DFT results

## C6H21Cl3N2 [P21]
r²SCAN+rVV10 results
dE_g/dP: 184 meV/GPa
calculated derivative of the band gap with respect to ln V: -2.14 eV
calculated hydrostatic deformation potential of the lowest direct gap (dE/d ln V): -2.20 eV
modulus of hydrostatic compression: 11.6 GPa

## TiNb2Al2 [P4/mbm]
r²SCAN results
C11: 275 GPa
C12: 67.5 GPa
C13: 110 GPa
C33: 229 GPa
C44: 131 GPa
C66: 108 GPa

## CdH2Se2O8 [P21/c]
r²SCAN results
me*: 0.51 m_e

## Cr2RuPt9 [P4/mmm]
r²SCAN results
density of states at the Fermi level: 1.23 per eV per atom

## Zr6FeTe2 [P-62m]
r²SCAN results
⟨V_Bader⟩(Zr): 18.3 Å^3
⟨V_Bader⟩(Fe): 22.2 Å^3
⟨V_Bader⟩(Te): 30.1 Å^3

## SrCu4Ga2 [I4/mcm]
r²SCAN results
ε2^inter(0.5 eV): 70
ε2^inter(0.75 eV): 32
ε2^inter(1 eV): 26
ε2^inter(1.25 eV): 19
ε2^inter(1.5 eV): 13
ε2^inter(2 eV): 8.0

## Rb3Zn2PdF9 [P-3m1]
r²SCAN shifted to the HSE06 gap results
direct absorption onset at α = 1 μm⁻¹: 3.84 eV
calculated absorption threshold measured from the band-gap energy: 0.16 eV
direct absorption onset at α = 10 μm⁻¹: 4.10 eV
direct optical absorption coefficient α at λ = 589 nm: 0.00 per μm
ideal PCE at 0.5 μm absorber thickness (direct transitions only): 0.2 %

## Ca4Mg3Zn [P4/mmm]
r²SCAN results
unscreened Drude ħω_p: 5.29 eV
lowest plasmon excitation energy: 10.25 eV
−ε′/ε″ (633 nm): 0.69
total solar absorptance of an opaque surface: 30 %
light transmittance τv of a 10 nm layer: 41 %
bandwidth of hyperbolic dispersion: 0.00 eV

## Rb2CrI2Cl2 [Cmce]
r²SCAN+U+rVV10 results
ΔEf: -1.60 eV/atom

## Ag3SnP7 [P21/m]
HSE06 results
calculated bandgap energy: 1.09 eV

## Nb3Mo2Rh [Cmmm]
r²SCAN results
ε2^inter(3 eV): 22
ε2^inter(5 eV): 17

## Sr4Se3S [P2/c]
r²SCAN+rVV10 results
electric field gradient Vzz at S: -0.21 ×10²¹ V/m²
asymmetry parameter of the electric field gradient at S: 0.55
absolute value of eQV_zz/h at the sulfur nucleus: 0.359 MHz
S NQR frequency ν_NQR (highest line): 0.189 MHz

## ScRh2IrB [P4/mmm]
r²SCAN results
density of states at the Fermi level: 0.59 per eV per atom

## La5PdIn4 [P4/mmm]
r²SCAN results
average QTAIM charge of La: 1.21 e
average QTAIM charge of Pd: -1.47 e
average QTAIM charge of In: -1.14 e

## NaSrPS4 [P21/m]
r²SCAN+rVV10 results
electric field gradient Vzz at Na: 0.50 ×10²¹ V/m²
asymmetry parameter of the electric field gradient at Na: 0.04
absolute value of eQV_zz/h at the sodium nucleus: 1.25 MHz
Na NQR frequency ν_NQR (highest line): 0.623 MHz
electric field gradient Vzz at Sr: -3.35 ×10²¹ V/m²
asymmetry parameter of the electric field gradient at Sr: 0.54

## V2Co3Ga2 [R-3m]
r²SCAN results
modulus of rigidity (G): 76.6 GPa
Young's modulus E: 200 GPa
negative ratio of transverse to axial strain: 0.31
mass density: 7.76 g/cm³
modulus of hydrostatic compression: 171 GPa
Ranganathan–Ostoja-Starzewski anisotropy index: 0.40

## ordered Mg0.5Zn1.5Hf [P4/mmm]
r²SCAN results
N_5d(EF) of Hf in states/(eV·Hf atom): 1.43
N_3d(EF) of Zn in states/(eV·Zn atom): 0.020

## Na2Ni(PO4)F [P21/c]
r²SCAN+U results
magnetic moment per atom: 0.22 μB per atom

## Tl2TiI2Br4 [I4/mmm]
r²SCAN+rVV10 results
splitting of the top two valence bands: 0.33 eV

## Mg2Pd6BP [P-1]
r²SCAN results
cell volume per atom: 15.0 Å3/atom

## La2Ni3PdP4 [P-4m2]
r²SCAN results
remark: metallic, and in good metals electrons carry most of the heat
ratio of bulk modulus to shear modulus: 2.00
longitudinal wave velocity: 5.68 km s⁻¹
transverse sound velocity: 3.11 km s⁻¹
Debye sound velocity vD: 3.47 km s⁻¹
T_Debye: 409 K
theoretical minimum κL: 1.0 W m⁻¹ K⁻¹

## C9H4FeN2O4 [P21/c]
r²SCAN+rVV10 shifted to the HSE06 gap results
long-wavelength refractive index: 1.83
electronic dielectric constant: 3.34
index of refraction n for 589 nm light: 1.87
long-wavelength birefringence: 0.315
birefringence at a wavelength of 589 nm: 0.349
constringence: 25

## C11H22N2S4 [P21]
r²SCAN+rVV10 results
electron mass parallel to the b-axis: 1.8 m_e
electron effective mass me* at 11° to [101]: 4.5 m_e
electron effective mass me* at 21° to [10−1]: 14 m_e

## La3CuAu3 [Imm2]
r²SCAN results
⟨V_Bader⟩(La): 23.7 Å^3
⟨V_Bader⟩(Cu): 18.7 Å^3
⟨V_Bader⟩(Au): 30.4 Å^3